Simulation summary

WC run on Zr3Sn in P63/mmc finished: reflectivity at 589 nm = 55.55 %, index of refraction at 589 nm = 3.083, extinction coefficient at 589 nm = 3.328, index of refraction at 193 nm = 1.212, extinction coefficient at 193 nm = 2.524
DFT (PBEsol) run on GaInAsSb in P222_1 finished: reflectivity at 589 nm = 39.86 %, index of refraction at 589 nm = 3.923, extinction coefficient at 589 nm = 1.362, extinction coefficient at 193 nm = 2.223
DFT (PBEsol) run on GaWNb in I4mm finished: reflectivity at 589 nm = 50.06 %, index of refraction at 589 nm = 3.953, index of refraction at 193 nm = 1.711, extinction coefficient at 193 nm = 3.005
TASK run on MoCrAs4 in P-6m2, 1 + 1 superlattice finished: reflectivity at 589 nm = 44.78 %, index of refraction at 589 nm = 4.370, extinction coefficient at 589 nm = 1.679, index of refraction at 193 nm = 1.519, extinction coefficient at 193 nm = 2.660
r2SCAN meta-GGA run on inverse Heusler GaCoFe2 (remark: doubtful: two programs disagree under PBEsol) finished: reflectivity at 589 nm = 60.64 %, index of refraction at 589 nm = 3.011, extinction coefficient at 589 nm = 3.810
WC run on D019 SnTi3 in P6_3/mmc finished: reflectivity at 589 nm = 53.49 %, index of refraction at 589 nm = 3.084, extinction coefficient at 589 nm = 3.138, index of refraction at 193 nm = 1.306, extinction coefficient at 193 nm = 2.451
DFT (PBEsol) run on SnCu3 in P6_3/mmc finished: reflectivity at 589 nm = 65.65 %, index of refraction at 193 nm = 1.214, extinction coefficient at 193 nm = 2.140
DFT (PBEsol) run on SnCu2MgSe2S2 in P222, 2 + 2 superlattice finished: reflectivity at 589 nm = 25.13 %, index of refraction at 589 nm = 2.777, extinction coefficient at 589 nm = 0.755, index of refraction at 193 nm = 2.225, extinction coefficient at 193 nm = 1.996
MGGAC run on InScK2O4 in P-3m1, 1 + 1 superlattice finished: reflectivity at 589 nm = 9.419 %, index of refraction at 589 nm = 1.886, extinction coefficient at 589 nm = 0.000, index of refraction at 193 nm = 2.055, extinction coefficient at 193 nm = 0.563
DFT-LDA run on Pd2Ni2Si in Cmmm, 1 + 1 superlattice finished: reflectivity at 589 nm = 56.80 %, index of refraction at 589 nm = 2.531, extinction coefficient at 589 nm = 3.311, index of refraction at 193 nm = 1.258, extinction coefficient at 193 nm = 1.697
DFT (PBEsol) run on TiSeS in Imma, 1 + 1 superlattice finished: reflectivity at 589 nm = 37.50 %, index of refraction at 589 nm = 2.281, extinction coefficient at 589 nm = 1.958, index of refraction at 193 nm = 0.955, extinction coefficient at 193 nm = 1.620
DFT-LDA run on SnNi2Co2U in Imm2, 1 + 1 superlattice finished: reflectivity at 589 nm = 58.73 %, index of refraction at 589 nm = 3.712, extinction coefficient at 589 nm = 3.712, index of refraction at 193 nm = 1.389, extinction coefficient at 193 nm = 2.351